Computed values

siderite (iron carbonate) ((0001) plane strained biaxially by +1.6%) was studied in SevenNet-l3i5 (machine-learned potential), where its E_strained − E_unstrained equals 3.570 meV per atom and its mean in-plane normal stress in the tension-positive convention equals 3.478 GPa.
Within EAM (force field), Ni₂PdCo₂Fe₅ in P4/mmm (ε_[001] = +1.5%, uniaxial) (remark: doubtful: it relaxed to a cell whose proportions differ from the given one's by over 8%) is found to have an E_strained − E_unstrained of 0.287 meV per atom and a σ (uniaxial, tension positive) of 0.501 GPa.
antiperovskite AlGd₃C was studied in revPBE, where its magnetic moment equals 4.3 μ_B/atom.
Al₂Ga₃InP₆ in P4̄m2 (-3% equibiaxial strain in (110), other strain components zero) was studied in GGA-PBEsol, where its theoretical band gap equals 1.1 eV.
Within DFT-LDA, GaInN₂ in P3m1 is found to have a formation energy of -0.4 eV atom⁻¹.
TiCr2NbO8 in Cmmm (on the lattice of TiRu2NbO8) was studied in optB88-vdW, where its density of states N(E) averaged over approximately EF ± 0.4 eV equals 0.260 states/eV per atom, its spin polarisation in the vicinity of the Fermi level equals 99.68 % and its maximum local spin moment equals 2.412 μB.
Mg2Zn3O5 in R3m was studied in GGA-PBEsol, where its volume equals 12 Å³/atom.
Co₂LiNaO₄ in Pmm2 (ε_[001] = -0.8%, uniaxial) was studied in GGA-PBEsol (remark: doubtful), where its density of states N(E) averaged over approximately EF ± 0.2 eV equals 0.389 states/eV per atom.
Within HSE06 hybrid DFT, Hf₂SrBaO₆ in P4/mmm is found to have a theoretical smallest direct gap of 5.514 eV.
Within SevenNet-l3i5 (machine-learned potential), NbTaCs₂O₆ in P4/mmm is found to have a GH of 107.6 GPa, an E_VRH of 267.3 GPa, a C11 of 339.9 GPa, a C12 of 90.69 GPa, a C13 of 90.18 GPa and a C33 of 334.9 GPa.
Within GGA-PBEsol, Al₂YLaO₆ in P4/mmm is found to have a volume of 10 Å³/atom.
Within DFT-LDA, Al₃PAs₂ in P3m1 ([112̄0], [0001] shear strain component = +4.5%) is found to have an orientationally averaged effective hole mass (harmonic average) of 0.284 m0, an E_strained − E_unstrained of 5.166 meV per atom and a tangential stress of 1.710 GPa.
Within GGA-PBEsol, B₆N₅P in R3 ((0001) plane strained biaxially by -2.4%) is found to have a lattice parameter along the a axis of 4.507 Å, a c-axis lattice parameter of 13.31 Å, a density of 3.529 g cm⁻³, an average nearest-neighbor distance of 1.579 Å, a shortest center-to-vertex distance in the P coordination polyhedron of 1.792 Å and a longest P bond length in the first coordination shell of 1.814 Å.
Within r2SCAN+D4, In4Te2SeS in P3m1 (remark: doubtful: it includes the strain energy of another functional's geometry) is found to have a formation energy of -0.5 eV atom⁻¹.
Within GGA-PBEsol, IrRhO₄ in Pmn2₁ (ε_[100] = +0.75%, uniaxial) is found to have a theoretical band gap of 0.0 eV.
Within GGA-PBEsol, Ge3Si in C2/m (remark: doubtful: the gap is so narrow that the bands may be inverted) is found to have an electron effective mass of 0.10 m0.